Ca3RhCu intermetallic (Pmmn, no. 59) was studied in r2SCAN+SOC (remark: doubtful), where its DOS within ~0.2 eV of EF equals 0.507 states/eV per atom.